At the PBEsol on r2SCAN geometries level, vacancy-mediated migration of molybdenum in cubic rhodium aluminide (RhAl) [Pm-3m, #221] (on Al's site, paired with a vacancy of Al, rich limits set by the pure elements or spontaneous vacancies, ignoring other compounds) (remark: the same calculation in r2SCAN missed its lab check; diffusion in real samples may be far faster) shows an activation energy of diffusion with equilibrium vacancies (Rh-rich) of 3.03 eV and an activation energy of diffusion with equilibrium vacancies (Al-rich) of 4.96 eV.
According to HSE06 ΔSCF on r2SCAN+rVV10 geometries, a C atom (bonded to 3 H and Al, and to Al of the surface) of intact adsorbed AlMe3 on clean amorphous Al2O3 surface (coverage 0.90 per nm²) (remark: not checked against measurements; one small patch, and a learned potential made the glass; at best metastable, as a reacted form is lower) has a core-level C 1s binding-energy shift (relative to C bonded to 3 H and Al in gaseous AlMe3) of 0.49 eV.
At the r2SCAN with semicore states level, an O atom (bonded to 3 In and 1 Zn at 1.96 to 2.50 Å) in a-InGaZnO4 cooled at a rate of 3 × 10¹² K/s (defect-free, quenched sample 6) (remark: such values missed their lab check; a learned potential made the glass) shows a quadrupole coupling C_Q of ¹⁷O of -2.60 MHz.
At the r2SCAN + T-matrix and Boltzmann transport level, H on N's site in beta-Si3N4 [P63/m] (2c (on the threefold axis) N site, charge -2, H relaxed off the site, like an interstitial beside a vacancy, no free-carrier scattering, 1e20 defects/cm³) (remark: this method missed its lab check on dopants that give free carriers; the defect's scattering is probably a little low; this method makes the pure crystal's conductivity far too high) shows a mean phonon-defect scattering rate from the force-constant change alone (2 THz) of 1.4 ns⁻¹, a mean phonon-defect scattering rate from the force-constant change alone (3 THz) of 15 ns⁻¹, a mean phonon-defect scattering rate from the force-constant change alone (4 THz) of 130 ns⁻¹, a mean phonon-defect scattering rate from the force-constant change alone (6 THz) of 110 ns⁻¹, a mean phonon-defect scattering rate from the force-constant change alone (8 THz) of 140 ns⁻¹ and a mean phonon-defect scattering rate from the force-constant change alone (12 THz) of 140 ns⁻¹.
According to RPBE ΔSCF on r2SCAN+rVV10 geometries, a C atom (in C4F2; bonded to F and C, and to 3 Ta of the surface) of reacted hexafluorobutadiene (split into 4 × F (on Ta) and C4F2 (on Ta)) on bare Ta(110) slab (coverage 0.81 per nm²) (remark: not checked against measurements; other products may be lower) has a core-level C 1s binding-energy shift (relative to C bonded to 2 F and C in gaseous C4F6, after adding the adsorbate-free surface's work function) of -5.89 eV.
At the r2SCAN+rVV10 level, a metal-ferroelectric-metal stack of (001)-oriented P4mm KNbO3 and Rh(001) electrodes at zero bias (16 cation planes thick, ending in NbO2 below and KO above, fcc Rh strained to fit the film, abrupt single-domain model, polarized toward the top interface, planes counted from the interface that the polarization points away from) (remark: not checked against measurements) shows an out-of-plane polar cation-anion offset in cation plane 13 of 0.15 Å, an out-of-plane polar cation-anion offset in cation plane 14 of 0.08 Å, an out-of-plane polar cation-anion offset in cation plane 15 of 0.17 Å and an out-of-plane polar cation-anion offset in cation plane 16 of -0.20 Å.
At the DFT-r2SCAN level, an O atom (bonded to 3 Ga; to 4 Ga without the defect; 3.05 Å from the defect) at an O vacancy (charge +2; the missing O was bonded to 3 Ga; nearest metals Ga at 1.6 Å, Ga at 2.2 Å, Ga at 2.6 Å, Ga at 3.3 Å and Ga at 3.4 Å) in amorphous Ga-Zn oxide (Ga:Zn = 5:1) (remark: such values missed their lab check; a learned potential made the glass; includes a lasting rearrangement of the glass; the sign means little, as η is near 1) shows a quadrupole coupling C_Q of ¹⁷O of -4.37 MHz and a field-gradient asymmetry η of 0.97.
At the r2SCAN+rVV10 level, the ligand transfer Cl* + BBr3 → Br* + BClBr2, which hands Br to a top Ni atom (originally bonded to 5 Cl) on (10-14) facet of NiCl2 (1.44 nm² cell) (remark: this method missed its lab check on barriers; a lower path may exist; the saddle may be that of another motion) shows an activation barrier (from the adsorbed state) of 1.56 eV, a transition-state energy (relative to the separated reactants) of 0.66 eV, a reverse barrier (from an intermediate) of 1.47 eV and an overall barrier (largest rise from any state to a later one, desorption included) of 1.56 eV.
At the HISS level, a Si dangling bond (backed by two O and one Ge) near the interface of SiO2 on Ge(001) (1.1 Å into the amorphous SiO2 from interface 2, total charge 0, reaction: Si• + HCl → Si-Cl + H) (remark: one path at one site in one model; not checked against measurements) shows an energy of the initial state relative to the neutral dangling bond alone and HCl in the gas of 0.63 eV, an energy of the transition state relative to the neutral dangling bond alone and HCl in the gas of 0.89 eV and a reaction energy from separated reactants to separated products of 0.08 eV.
According to DFT (LDA), rs-GaN with 25 cation% Be and 25 cation% Hf (stress-free, one quasi-random Ga24Be12Hf12N48 cell) (remark: not checked against measurements) has a lattice constant a of 4.291 Å.
At the DD-r2SCAN level, a zinc–iron defect pair (Zn_Si–Fe_i) in diamond cubic silicon [Fd-3m, #227] (in its lowest form at each charge) shows a relaxation volume (charge -1, Fermi level at the valence band top) of 4.5 Å³, a relaxation volume (charge -1, Fermi level at the conduction band bottom) of 7.2 Å³, a slope of the formation energy with tensile biaxial strain in the (001) plane (charge -1, Fermi level at the valence band top) of -35 meV/%, a slope of the formation energy with tensile strain under uniaxial stress along [110] (charge -1, Fermi level at the valence band top, minimum over orientations) of -24 meV/% and a slope of the formation energy with tensile strain under uniaxial stress along [110] (charge -1, Fermi level at the valence band top, maximum over orientations) of -9 meV/%.
According to G0W0 from r2SCAN + r2SCAN relaxation energies, a phosphorus dopant on an aluminum site (PAl) in magnesium aluminate spinel [Fd-3m, #227] (remark: the host's gap may be too narrow; not converged with the cell's size; not checked against measurements) has a transition level above valence band (+2/0) of 5.49 eV.
At the r2SCAN+rVV10 level, the reaction O-TaCl4* + H2O → O-TaCl3(OH)* + HCl (co-reactant's ligand exchange; following O-H* + TaCl5 → O-TaCl4* + HCl; the grafted Ta is bonded to two O of the surface) on monoclinic HfO2(-111) hydroxylated to 2.3 terminal OH/nm² and 2.3 bridging OH/nm² (1.31 nm² cell) (remark: the reference surface relaxed to a lower form; the saddle covers only part of the step; the surface rearranged as it relaxed) shows a computed gap of the thin slab with its surface states (at the transition state) of 3.53 eV.
At the ωB97M-V//ωB97X-D3(BJ) level, an intermediate of the gas-phase ligand exchange Co(acac)2 + AlH(CH3)2 → CoH(acac) + Al(acac)(CH3)2 (quartet, with both the old and the new bonds; acac: acetylacetonate) (remark: not checked against measurements) shows an enthalpy at 298 K relative to the separated reactants of -134.1 kJ/mol.
At the r2SCAN ΔSCF level, an O atom (bonded to 2 Hf at 2.10 to 2.25 Å and 2 W at 2.14 to 2.28 Å; 2.9 Å from the defect's centre; 1.7 Å into the amorphous HfO2 from the electrode's outer plane) at interstitial H (1.2 Å outside the electrode's outer plane) in a stack of amorphous HfO2 between W(110) electrodes with 6.2 more O per nm² (remark: atoms' shifts narrowly missed their lab check; one small model of the interface; the stack has a lower, rebuilt form) shows a core-level O 1s binding-energy shift (relative to the same atom without the defect) of -0.21 eV.
According to harmonic transition-state theory on RPBE//rev-vdW-DF2, the reaction RhCp(CO)* → Rh(Cp)* + CO* on Rh(111) (remark: an adsorbate's ring lies on the surface, and has nearly left its metal) has a log10 of the forward rate constant in s⁻¹ (200 °C) of 13.0, a log10 of the forward rate constant in s⁻¹ (300 °C) of 13.1 and a log10 of the forward rate constant in s⁻¹ (400 °C) of 13.1.